DFT results

TiI4 adsorbed on the clean Mo(110) surface, adsorbed as the whole molecule, 0.89 per square nanometre / vdW-DF2 (remark: partly dissociated, with a bond stretched by over 18%; at best metastable, as a reacted form is lower in r2SCAN+rVV10) / shortest bond from adsorbate Ti to surface Mo: 2.59 Å